DFT results

[DFT (r2SCAN)] SrMnIrP2 (space group I-4m2): average volume of strontium atoms by Bader partitioning = 18.6 Å³, average volume of manganese atoms by Bader partitioning = 11.1 Å³, average volume of iridium atoms by Bader partitioning = 20.7 Å³, average volume of phosphorus atoms by Bader partitioning = 21.2 Å³